Calculated properties

PdNi2Cd in P4/mmm; AM05; net spin moment 0.3 μB per atom
Ni7Ge in P-6m2, (0001) plane strained biaxially by +2.4%; r2SCAN; net spin moment 0.5 μB per atom
HoSb2O4Cl in P4/mmm; TASK; net spin moment 0.5 μB per atom
Fe3B in Pnma, (010) plane strained biaxially by +2%; HISS; net spin moment 2.0 μB per atom
CoPtCuAl3 in Pmm2; PBEsol; net spin moment 0.2 μB per atom
Rb2MnBr4 in Fmmm, uniaxial [001] strain of +2%; revTPSS; net spin moment 0.0 μB per atom
SrNi3O4 in Pm-3n, at the lattice parameters of CaNi3O4; PBEsol; net spin moment 0.0 μB per atom
Fe3Au5CoNi in Pm; TM; net spin moment 1.1 μB per atom
Ta2WFe in P4/mmm, spins ferromagnetic; PBEsol; net spin moment 0.2 μB per atom
MnFe5Ni2 in I4/mmm; r2SCAN; net spin moment 2.4 μB per atom
Mn3Ga4 in Immm; PBEsol; net spin moment 1.1 μB per atom
Ir5RhCo10 in C222; optPBE-vdW (remark: doubtful); net spin moment 0.8 μB per atom
Ta2VFe3 in P63/mmc; r2SCAN (remark: doubtful); net spin moment 1.0 μB per atom
FeWCl7 in P1; r2SCAN+D3(BJ); net spin moment 0.3 μB per atom
HfVSe2Te2 in P3m1, at 1.5 GPa; rMS-RPBEl; net spin moment 0.2 μB per atom
PuBr3, sheet; LDA+U+SOC; net spin moment 1.2 μB per atom
CrMn3P4 in Pm; HISS; net spin moment 1.1 μB per atom
Ir3Co4Rh in P4mm, at 6 GPa; optB88-vdW; net spin moment 0.7 μB per atom
Fe5CoRh2 in I4/mmm, (001) plane strained biaxially by -0.75%; r2SCAN; net spin moment 2.3 μB per atom
Ti7In4 in R-3m, uniaxial [0001] strain of +1%; BEEF-vdW (remark: doubtful); net spin moment 0.2 μB per atom
TbTeF in P4/nmm; PBEsol; net spin moment 2.0 μB per atom
Co5O8 in F-43m; optB88-vdW; net spin moment 0.4 μB per atom
ZrNiAl-type GdPdAl; LDA; net spin moment 2.5 μB per atom
SrCrS2 in P4/nmm; LDA; net spin moment 0.9 μB per atom
Pd3Co2In2 in C2/m, +3% biaxial strain in the (100) plane; r2SCAN; net spin moment 0.6 μB per atom
gamma-MnS in P63mc, at a pressure of 2 GPa; HSE06 (remark: not the ground state); net spin moment 2.5 μB per atom
NiWO4 in P2/c, 90° spin spiral; PBEsol+U; net spin moment 0.0 μB per atom
IrCoAl2 in P4/mmm; rSCAN; net spin moment 0.1 μB per atom
Hf2VS6 in R-3, -3% biaxial strain in the (0001) plane; HSE06+D3(BJ); net spin moment 0.1 μB per atom
BaFe2P4O14 in C2/c; PBEsol+SOC (remark: not the ground state); net spin moment 0.5 μB per atom
NpH2 in Fm-3m; r2SCAN (remark: not the ground state); net spin moment 1.2 μB per atom
WFe2AuN in P4/mmm, at the lattice parameters of CrFe2AuN; LAK; net spin moment 1.0 μB per atom